First-principles data

CsRbMnF$_6$ (cesium rubidium manganese fluoride) (F$\bar{4}$3m) | PBE+U | largest spin moment on one atom: 2.925 μB
BaTe2 (I4/mcm) | HSE06@PBE | theoretical widest gap near the Fermi level: 0.903 eV | theoretical gap between filled and empty levels: 0.903 eV